r2SCAN predicts that Ba3Ga10GeO20 (C2/m) has an electron mass (along b) of 0.33 m_e, an electron mass (at 8° from the normal to the ab plane) of 0.34 m_e and an electron mass (at 8° from a) of 0.35 m_e.
r²SCAN+rVV10 gives orthorhombic C₂H₇N₃O₃ (Pna2₁) an electron mass (along b) of 3.3 m_e, an electron mass (along c) of 22 m_e and an electron mass (along a) of 22 m_e.
r²SCAN+rVV10 gives monoclinic IrAlCl₆ (C2) an electron mass (at 3° from [101]) of 1.8 m_e, an electron mass (along b) of 4.9 m_e and an electron mass (at 4° from [10−1]) of 27 m_e.
r²SCAN+rVV10 gives tetragonal PuNaCs₂Cl₆ (I4/m) an electron mass (in the ab plane) of 39 m_e and an electron mass (along c) of 42 m_e.
r2SCAN predicts that monoclinic Pt₂Sc₂SbAs (Pm) has an electron mass (at 7° from [10−1]) of 0.076 m_e, an electron mass (along b) of 0.078 m_e and an electron mass (at 7° from [101]) of 0.079 m_e.
r²SCAN+rVV10 gives tetragonal KRbH₂Br₄ (I422) an electron mass (in the ab plane) of 0.34 m_e and an electron mass (along c) of 0.40 m_e.
r²SCAN+rVV10 gives monoclinic lead tetrachloride (C2/c) an electron mass (at 9° from [101]) of 0.85 m_e, an electron mass (along b) of 1.1 m_e and an electron mass (along [10−1]) of 1.3 m_e.
r²SCAN+rVV10 gives monoclinic In₃BiS₄ (Cc) an electron mass (at 3° from the normal to the bc plane) of 0.17 m_e, an electron mass (along b) of 0.31 m_e and an electron mass (at 3° from c) of 0.35 m_e.
r2SCAN gives SmBi2O4I (P4/mmm) an electron mass (in the ab plane) of 0.19 m_e and an electron mass (along c) of 0.53 m_e.
r2SCAN predicts that monoclinic Sr₂CmRuO₆ (P2₁/c) has an electron mass (along b) of 0.46 m_e, an electron mass (at 13° from a) of 0.52 m_e and an electron mass (at 13° from the normal to the ab plane) of 0.68 m_e.
r2SCAN predicts that rhombohedral AlScZn₃O₆ (R3m) has an electron mass (in the ab plane) of 0.34 m_e and an electron mass (along c) of 0.51 m_e.
r²SCAN+rVV10 predicts that monoclinic PaTl₂Br₄F₂ (C2/m) has an electron mass (along b) of 4.8 m_e and an electron mass (at 17° from [10−1]) of 10 m_e.
r²SCAN+U gives monoclinic CrZn₂SbO₆ (P2₁/m) an electron mass (at 9° from [101]) of 0.32 m_e, an electron mass (at 10° from [10−1]) of 0.36 m_e and an electron mass (along b) of 0.42 m_e.
r²SCAN+rVV10 predicts that monoclinic RbSbOSe (Cc) has an electron mass (at 5° from c) of 0.43 m_e, an electron mass (along b) of 0.91 m_e and an electron mass (at 5° from the normal to the bc plane) of 2.5 m_e.
r²SCAN+rVV10 predicts that zircosulfate (Zr(SO₄)₂·4H₂O) has an electron mass (along a) of 4.3 m_e and an electron mass (along b) of 5.0 m_e.
r2SCAN gives fresnoite-type barium titanium germanate (P4bm) an electron mass (in the ab plane) of 3.0 m_e and an electron mass (along c) of 11 m_e.